Calculated properties

Crystal	Case	Method	Remark	Result
t-Hf0.5Zr0.5O2:Y (P42/nmc) with 6.25% Y on the cation sublattice and 1.56% charge-compensating V_O on the O sublattice	clamped to the polar phase's (111) plane at -3% biaxial strain, in its own lowest orientation, one quasi-random Hf15Zr15Y2O63 cell	r2SCAN+rVV10	the tetragonal cell is distorted, and is tetragonal only on average	effective coordination number around Y 7.1; mean bond length around Y 2.298 Å; effective coordination number around Hf 6.4; mean bond length around Hf 2.116 Å; effective coordination number around Zr 6.3; mean bond length around Zr 2.128 Å
Y–Sc co-doped polar o-phase ZrO2 (Pca2_1) with Y on 3.12% and Sc on 3.12% of cation sites, compensated by vacancies on 1.56% of O sites	stress-free, one quasi-random Zr30YScO63 cell	r2SCAN+rVV10	-	effective coordination number around Y 6.8; mean bond length around Y 2.266 Å; effective coordination number around Zr 6.7; mean bond length around Zr 2.144 Å; effective coordination number around Sc 5.8; mean bond length around Sc 2.117 Å
polar orthorhombic ZrO2 (space group 29) with cation-site Y at 6.25% and compensating O vacancies on 1.56% of the O sublattice	(001) film at +2% biaxial strain, one quasi-random Zr30Y2O63 cell	r2SCAN+rVV10	-	effective coordination number around Y 6.3; mean bond length around Y 2.278 Å; effective coordination number around Zr 6.5; mean bond length around Zr 2.153 Å; effective coordination number around O 3.3; mean bond length around O 2.159 Å
perovskite BaTiO3 with 2 Y for Ti and 1 O vacancy in 8 formula units	lowest arrangement found, stress-free, space group P1	r2SCAN+rVV10	not checked against measurements	effective number of nearest neighbors around Y 5.9; maximum yttrium offset with respect to its site in the ideal structure 0.08 Å; mean bond distance around Ti 1.900 Å; shortest bond distance involving titanium 1.815 Å; effective number of nearest neighbors around Ti 4.5; maximum titanium offset with respect to its site in the ideal structure 0.28 Å